Computed values

1. Co3Al5 (space group Im-3m): r2SCAN+rVV10 (remark: doubtful: it includes the strain energy of another functional's geometry) E_form -0.33 eV per atom
2. Al3Ga3P4As2 (space group Pmm2): LDA E_form -0.46 eV per atom